DFT results

Crystal  Symmetry  System  Theory  Result
Ag2CuSeBr2  Imm2  (010) facet  r2SCAN  surface energy γ 0.12 J m-2
GaMoTe2S  R3m  -  r2SCAN+rVV10  calculated VBM–CBM gap 1.02 eV